Computed values

formula & space group & system & functional & remark & isotropic ²⁷Al hyperfine coupling a [MHz] & axial ²⁷Al hyperfine coupling b (A∥ = a + 2b) [MHz] \\
\hline
wurtzite AlN & P6$_3$mc, #186 & complex formed by a S substitutional on N and a S substitutional on N ($\mathrm{S_{N}}$–$\mathrm{S_{N}}$), charge -1, spin 1/2, about Cs symmetry, nucleus: Al with 3 N at 1.89 to 1.90 Å and 1 S at 2.25 Å, with the most spin & HSE06 & the isotropic part lacks core polarization & 294 & 30.8 \\
α-Al$_2$O$_3$ & - & complex formed by a Ca substitutional on Al and a Zr substitutional on Al ($\mathrm{Ca_{Al}}$–$\mathrm{Zr_{Al}}$), charge +1, spin 1/2, about C1 symmetry, nucleus: Al with 6 O at 1.85 to 1.98 Å, 1.87 Å from the atom with the most spin & HSE06 & the isotropic part lacks core polarization & -11.6 & 0.76 \\